Calculated properties

* Ti4CTe5 in C2/m: r²SCAN+rVV10 nearest neighbours (Ti–C) 2.11 Å, nearest neighbours (Ti–Te) 2.70 Å
* AgInP2O7 in P21/c: r²SCAN nearest neighbours (P–O) 1.50 Å, nearest neighbours (In–O) 2.09 Å, nearest neighbours (Ag–O) 2.36 Å